Calculated properties

Calculations on (Lu, Nb):ZrO2, antipolar orthorhombic Pbca, Lu/(all cations) = 12.5%, Nb/(all cations) = 12.5% (relaxed lattice parameters and positions (zero stress), one Zr24Lu4Nb4O64 SQS, no configurational averaging) with r2SCAN (remark: not checked against measurements) yield an energy relative to the polar orthorhombic Pca2_1 phase of -7.9 meV per formula unit.

With ωB97X-D3(BJ), we obtain for gaseous SeMe(CF3)⁺ (doublet, cation of: methyl(trifluoromethyl)selenium) a Hirshfeld charge of the selenium atom of 0.57 e, a Hirshfeld charge on the CH₃ ligand of 0.24 e, a Hirshfeld charge of the trifluoromethyl group of 0.19 e, a net Hirshfeld spin population at the Se site of 0.88, a Hirshfeld spin population ρs(CH₃) of 0.09 and a CF3 Hirshfeld spin population of 0.04.

With ωB97M-V/SMD//B3LYP-D4 with 12 explicit outer waters, we obtain for the aqueous equilibrium [ZrCl(OH)(H2O)6]²⁺ + Cl⁻ + H⁺ ⇌ [ZrCl2(H2O)6]²⁺ + H2O (remark: not checked against measurements, and ωB97M-V/SMD's mean absolute error on binding constants is 1.8 log units) a common logarithm of the reaction equilibrium constant at 25 °C of -3.6 and a standard molar Gibbs energy of reaction at 25 °C of 20.7 kJ/mol.

Calculations on the reaction HCl(g) → HCl(surface, split or whole) on monolayer H-terminated Si(111) (one H per top Si atom) after adsorbing 5.2 HCl molecules per nm² (cell area 1.15 nm²) with r2SCAN+rVV10 (remark: this method missed its lab check on metals; a rebuilt layer, which a real surface needn't reach) yield an average reaction energy from zero to this coverage of -0.71 eV and an average reaction energy from 3.5 per nm² to this coverage of -0.75 eV.

Calculations on a free-standing (100) film of 5 cation layers cut from polar orthorhombic (Pca21) ZrO2 (polar axis c, bare) with one-shot HSE06 on r2SCAN+rVV10 orbitals and geometries (remark: not checked against measurements; it may have no barrier to the lower form; only metastable; the k-mesh can miss a band edge) yield a two-surface average ionization energy (IE) of 8.34 eV, an average electron affinity (EA) of the top and bottom surfaces of 3.13 eV and a calculated band gap (counting any surface states) of 5.21 eV.

Calculations on CH2CCH(ads) on CoSi2(111) with Si termination with rev-vdW-DF2 (remark: this method missed its lab check) yield a ΔE_form (ref. CH4(g) and H2(g)) of 3.43 eV.

With transition-state theory on HSE06-D3(BJ)//r2SCAN+rVV10, we obtain for tetrakis(dimethylamido)hafnium adsorbed on a full inhibitor layer of butanethiol (bound by BuSH + OH* → C4H9S* + H2O; 3.1 per nm²), less one molecule per cell, on a-Ta2O5 with a surface OH coverage of 4.7 per nm² (1.27 nm² surface unit cell, gas-phase pressure of 10 Pa) (remark: not checked against measurements; one patch of a glass that a learned potential made; the slab has a lower form; with estimated vibrations) a log10 θ_mol,eq (fractional, non-reactive) at 250 °C of -6.5.

Calculations on a Si dangling bond with three C neighbors and an added O atom near the polar 4H-SiC/SiO2 interface (distance from interface 1 0.8 Å, within 4H-SiC, (0001) Si-face in contact with SiO2) with HSE06 (remark: one site in one model; the site was built around H, so may be tight; a lower structure may be missing; the passivant also bonds to other atoms; the defect moves or rebonds away from this site; not checked against measurements) yield an Eb(O) at constant q = +1 (vs. free O atom, Eb > 0 means bound) of 3.40 eV and a binding energy with respect to free atomic oxygen (positive when bound) for EF at the valence band edge of 4H-SiC of 3.40 eV.

With r2SCAN ΔSCF on r2SCAN+rVV10 geometries, we obtain for a surface O atom (bonded to Si, and to Hf of the adsorbate; 0.3 Å below the adsorbate-free surface's top heavy atom) beside the adsorbed product of the step O-HfCl3* + H2O2 → O-HfCl2(OOH)* + HCl (earlier: HfCl4 binds at O-H and loses Cl as HCl) on α-cristobalite SiO2(101) slab with single (Q3) silanols at a coverage of 4.9 nm⁻² (surface coverage 0.61 nm⁻²) (remark: its lab check passed, but had no case like this; the product may have lower forms) an O 1s BE (vs. E_vac of the adsorbate-free surface, one-point calibration to experiment) of 537.32 eV, an O 1s chemical shift referenced to the substrate's own O 1s line of -0.65 eV, an O 1s core-level shift excluding final-state screening, relative to the same line of the substrate of -0.03 eV and a screening component of the substrate-referenced oxygen 1s binding-energy shift of -0.62 eV.

Calculations on TiO2 (rutile phase, 8-f.u. supercell, 1 Ti replaced with Si) (epitaxial (101) film fully strained on RuO2, P-1 phase) with DD-PBE0 on r2SCAN+rVV10 geometries (remark: not checked against measurements) yield a calculated band gap of 3.15 eV.

With r2SCAN, we obtain for an O atom (neighbours In at 2.10 Å (which has 5 O), In at 2.25 Å (4 O), In at 2.41 Å (6 O), In at 2.42 Å (6 O); 2.83 Å from the defect) at an O vacancy (charge +1; the missing O was bonded to 3 In; nearest metals In at 2.1 Å, In at 2.5 Å, In at 2.6 Å, In at 3.1 Å and In at 3.3 Å) in a-In-Zn-O (cation ratio In:Zn = 5:1) (remark: not checked against measurements; a learned potential made the glass; it may ionize in a larger cell; this form is never the stable one in HSE06) an isotropic hyperfine interaction constant of the ¹⁷O nucleus of -75.0 MHz, a smallest-magnitude principal value of the ¹⁷O hyperfine tensor of -61.0 MHz, a ¹⁷O hyperfine tensor eigenvalue of second-largest magnitude of -61.0 MHz and a largest-magnitude principal value of the ¹⁷O hyperfine tensor of -103 MHz.

With r2SCAN-D4//ωB97X-D3(BJ), we obtain for the gas-phase dissociative ionization e⁻ + Zn(allyl)Cl → Zn(allyl)⁺ + Cl + 2 e⁻ (remark: not checked against measurements) a thermodynamic energy threshold E_thr at 0 K of 11.53 eV.